According to DD-PBE0 on HSE06 geometries, C on O's site next to interstitial F in monoclinic HfO2 (space group P21/c) (charge 0, spin 1/2, on the O site with 3 Hf at a mean 2.08 Å, about C1 symmetry, nucleus: O with 3 Hf at 2.02 to 2.11 Å, 2.69 Å from the atom with the most spin) (remark: a lower, rearranged state exists) has a ¹⁷O Fermi contact term of -8.68 MHz, an A_dip(¹⁷O) (A∥ = A_iso + 2A_dip) of -2.81 MHz, a ¹⁷O NQCC of 1.32 MHz and a spin density integrated over the atom's Voronoi cell of 0.017 electrons.
At the DD-PBE0 on HSE06 geometries level, a Ge monovacancy (V(Ge)) in tetragonal GeO2 (charge -1, spin 1/2, about Cs symmetry, nucleus: O with 1 O at 1.33 Å and 2 Ge at 1.93 to 2.03 Å, 1.33 Å from the atom with the most spin) (remark: the state is in doubt) shows a ¹⁷O Fermi contact term of -18.9 MHz, an A_dip(¹⁷O) (A∥ = A_iso + 2A_dip) of -30.4 MHz, a ¹⁷O NQCC of -12.7 MHz and a spin density integrated over the atom's Voronoi cell of 0.152 electrons.
At the PBEsol on HSE06 geometries level, substitutional Si on the Al site next to a H interstitial defect (Si(Al)–H(i)) in α-Al2O3 (charge +1, spin 1/2, about C1 symmetry, nucleus: O with 4 Al at 1.87 to 1.97 Å and 1 H at 2.01 Å, 2.01 Å from the atom with the most spin) (remark: this charge is never the stable one) shows a ¹⁷O Fermi contact term of -40.1 MHz, an A_dip(¹⁷O) (A∥ = A_iso + 2A_dip) of -10.2 MHz, a ¹⁷O NQCC of 1.84 MHz and a spin density integrated over the atom's Voronoi cell of 0.059 electrons.
According to r2SCAN on HSE06 geometries, substitutional Al on the Si site next to a Cu interstitial defect (Al(Si)–Cu(i)) in α-quartz SiO2 (space group No. 154) (charge -1, spin 1/2, about C2 symmetry, nucleus: O with 2 Si at 1.62 Å, 4.59 Å from the atom with the most spin, mean of 2 alike) (remark: this charge is never the stable one; in a test radical the isotropic part was over 25% off the all-electron value) has a ¹⁷O Fermi contact term of -5.50 MHz and an A_dip(¹⁷O) (A∥ = A_iso + 2A_dip) of -1.32 MHz.
According to DD-PBE0 on HSE06 geometries, substitutional Al on the Ga site next to a Ga monovacancy (Al(Ga)–V(Ga)) in Ga1 In1 O4 Zn1 (space group No. 10) (Ga and Zn ordered in rows, charge -2, spin 1/2, about Cs symmetry, nucleus: O with 1 Al at 1.91 Å and 3 In at 2.21 to 2.24 Å, 2.61 Å from the atom with the most spin) has a ¹⁷O Fermi contact term of -5.42 MHz, an A_dip(¹⁷O) (A∥ = A_iso + 2A_dip) of -7.12 MHz, a ¹⁷O NQCC of -0.99 MHz and a spin density integrated over the atom's Voronoi cell of 0.038 electrons.
According to DD-PBE0 on HSE06 geometries, a Zr self-interstitial (Zr(i)) in monoclinic ZrO2 (charge -1, spin 1/2, about C1 symmetry, nucleus: O with 4 Zr at 2.10 to 2.30 Å, 2.21 Å from the atom with the most spin) has a ¹⁷O Fermi contact term of -11.4 MHz, an A_dip(¹⁷O) (A∥ = A_iso + 2A_dip) of -3.73 MHz, a ¹⁷O NQCC of -0.94 MHz and a spin density integrated over the atom's Voronoi cell of 0.051 electrons.
At the PBEsol on HSE06 geometries level, Ni on Zn's site in wurtzite ZnO (space group P63mc) (charge +1, spin 3/2, about C3v symmetry, nucleus: O with 4 Zn at 1.96 to 2.00 Å, 3.22 Å from the atom with the most spin) shows a ¹⁷O Fermi contact term of 0.60 MHz, an A_dip(¹⁷O) (A∥ = A_iso + 2A_dip) of -0.12 MHz, a ¹⁷O NQCC of 0.27 MHz and a spin density integrated over the atom's Voronoi cell of 0.000 electrons.
At the PBEsol on HSE06 geometries level, substitutional Al on the Sn site (Al(Sn)) in rutile SnO2 (space group No. 136) (charge 0, spin 1/2, about C2v symmetry, nucleus: O with 1 Al at 2.12 Å and 2 Sn at 2.21 Å, with the most spin) shows a ¹⁷O Fermi contact term of -17.0 MHz, an A_dip(¹⁷O) (A∥ = A_iso + 2A_dip) of -66.3 MHz, a ¹⁷O NQCC of -3.01 MHz and a spin density integrated over the atom's Voronoi cell of 0.464 electrons.
According to PBEsol on HSE06 geometries, substitutional Fe on the Hf site (Fe(Hf)) in Hf1 O4 Zr1 (space group No. 7) (polar orthorhombic phase, Hf and Zr in alternate (001) planes, charge -1, spin 5/2, about C1 symmetry, nucleus: O with 1 Hf at 2.02 Å, 1 Fe at 2.07 Å and 1 Zr at 2.12 Å, 2.07 Å from the atom with the most spin) has a ¹⁷O Fermi contact term of -10.7 MHz, an A_dip(¹⁷O) (A∥ = A_iso + 2A_dip) of -2.62 MHz, a ¹⁷O NQCC of 1.67 MHz and a spin density integrated over the atom's Voronoi cell of 0.123 electrons.
At the HSE level, B on Si's site in HfSiO4 (space group I41/amd) (charge +1, spin 1, about C2v symmetry, nucleus: O with 1 Si at 1.63 Å and 2 Hf at 2.07 to 2.39 Å, 2.82 Å from the atom with the most spin, mean of 2 alike) (remark: a lower, rearranged state exists) shows a ¹⁷O Fermi contact term of -3.87 MHz, an A_dip(¹⁷O) (A∥ = A_iso + 2A_dip) of -2.39 MHz, a spin density integrated over the atom's Voronoi cell of 0.037 electrons, a s-orbital spin population in the atom's PAW sphere of 0.001 electrons and an integrated p spin density inside the atomic PAW sphere of 0.034 electrons.
At the DD-PBE0 on HSE06 geometries level, a Mg monovacancy (V(Mg)) in rock-salt MgO (charge +1, spin 3/2, about C2v symmetry, nucleus: O with 6 Mg at 2.07 to 2.14 Å, 2.94 Å from the atom with the most spin, mean of 8 alike) (remark: HSE06, which gave the structure, may spread the hole too far) shows a ¹⁷O Fermi contact term of -0.81 MHz, an A_dip(¹⁷O) (A∥ = A_iso + 2A_dip) of -1.50 MHz, a ¹⁷O NQCC of -0.66 MHz and a spin density integrated over the atom's Voronoi cell of 0.023 electrons.
At the DD-PBE0 on HSE06 geometries level, substitutional Mg on the Ga site next to an O monovacancy (Mg(Ga)–V(O)) in monoclinic Ga2O3 (charge 0, spin 1/2, on the O site with 3 Ga at a mean 1.91 Å and the Ga site with 6 O at a mean 2.00 Å, about C1 symmetry, nucleus: O with 4 Ga at 1.87 to 2.07 Å, 1.87 Å from the atom with the most spin) (remark: this charge is never the stable one) shows a ¹⁷O Fermi contact term of -35.4 MHz, an A_dip(¹⁷O) (A∥ = A_iso + 2A_dip) of -6.87 MHz, a ¹⁷O NQCC of -2.44 MHz and a spin density integrated over the atom's Voronoi cell of 0.041 electrons.